1. fluorinated (111) surface of cubic bixbyite In₂O₃ with 3.4 bridging F atoms per nm², surface In atom (bonded to 5 O, and to 2 O of the adsorbate; 1.5 Å below the adsorbate-free surface's top heavy atom) beside reacted hexafluoroacetylacetone (enol) (split into C5HF6O2 (on In) and H (on O)), surface coverage 0.56 nm⁻²: r2SCAN ΔSCF on r2SCAN+rVV10 geometries (remark: its lab check passed, but had no case like this; its calibration, in a metal, may not carry over; other products may be lower) core-level In 3d5/2 binding energy (from the vacuum level of the adsorbate-free surface, calibrated to one measured line) 450.56 eV